AlH₂⁺ → AlH⁺ + H (gas phase)
functional: ωB97M-V//ωB97X-D3(BJ)
remark: not checked against measurements
E_diss at 0 K: 3.16 eV

gas-phase dissociation GaH2(OtBu)⁻ → GaH2 + OtBu⁻
functional: ωB97M-V//ωB97X-D3(BJ)
remark: not checked against measurements
E_diss at 0 K: 2.48 eV

the gas-phase dissociation PbOF⁺ → PbF⁺ + O
functional: ωB97M-V//ωB97X-D3(BJ)
remark: not checked against measurements; a ground state's spin is unsure
E_diss at 0 K: 0.44 eV

Mn⁺ + OH dissociation channel of gaseous Mn(OH)⁺
functional: ωB97M-V//ωB97X-D3(BJ)
remark: not checked against measurements
E_diss at 0 K: 3.30 eV

gas-phase fragmentation of the CuH anion to H⁻ and neutral Cu
functional: ωB97M-V//ωB97X-D3(BJ)
remark: not checked against measurements
E_diss at 0 K: 2.33 eV

gas-phase dissociation Se(OH)(OiPr)⁺ → Se(OiPr)⁺ + OH
functional: ωB97M-V//ωB97X-D3(BJ)
remark: not checked against measurements; the ion is at best metastable
E_diss at 0 K: 3.01 eV

gas-phase dissociation AlMe2I⁻ → AlMeI + CH3⁻
functional: ωB97M-V//ωB97X-D3(BJ)
remark: not checked against measurements
E_diss at 0 K: 3.99 eV

gas-phase dissociation InMe2Et⁺ → InMe2⁺ + C2H5
functional: ωB97M-V//ωB97X-D3(BJ)
remark: not checked against measurements
E_diss at 0 K: 0.70 eV